tetragonal Zn₄AsI₅ (space group No. 139) / PBE+D3(BJ) (remark: doubtful) / DOS near E_F (about ±0.2 eV): 0.219 states/eV per atom
cubic MnS (space group No. 225) / LDA (remark: not the ground state) / DOS near E_F (about ±0.2 eV): 0.575 states/eV per atom / Fermi velocity averaged over the Fermi surface: 6.069 10⁵ m/s / electron spin polarization in an energy window around E_F: -18.82 % / max. atomic spin moment m_s: 4.155 Bohr magnetons [measured: ordered moment 5 μB (α, for Mn, low temperature, neutron diffraction)]
SnReS2Se2 (space group P3m1), +1.5% biaxial strain in the (0001) plane, other dimensions held / r2SCAN / DOS near E_F (about ±0.2 eV): 0.345 states/eV per atom
orthorhombic Au₄CoIn₂Sn (space group No. 25), lattice fixed to that of Au₄AgIn₂Sn / PBE / DOS near E_F (about ±0.2 eV): 0.948 states/eV per atom / electron spin polarization in an energy window around E_F: -65.76 % / max. atomic spin moment m_s: 2.034 Bohr magnetons
ScV3As5 (space group P-62m), at 2 GPa / PBEsol / DOS near E_F (about ±0.2 eV): 0.758 states/eV per atom / electron spin polarization in an energy window around E_F: 32.06 % / max. atomic spin moment m_s: 0.813 Bohr magnetons
hexagonal TiCoGe (space group No. 189) / PBEsol / DOS near E_F (about ±0.2 eV): 0.812 states/eV per atom / electron spin polarization in an energy window around E_F: 5.89 % / max. atomic spin moment m_s: 0.130 Bohr magnetons
trigonal TiReS₃Se (space group No. 156) / LDA / DOS near E_F (about ±0.2 eV): 0.650 states/eV per atom
trigonal MnCoPI (space group No. 156) / PBEsol / DOS near E_F (about ±0.2 eV): 0.632 states/eV per atom / Fermi velocity averaged over the Fermi surface: 2.910 10⁵ m/s / electron spin polarization in an energy window around E_F: 14.07 % / max. atomic spin moment m_s: 3.663 Bohr magnetons